Calculated properties

crystal; symmetry; theory; net spin moment [Bohr magnetons per atom]
Ag2 Co1 O4 Si1; I-42m, No. 121; r2SCAN+rVV10; 0.4
RbReCl6; R-3; rev-vdW-DF2; 0.2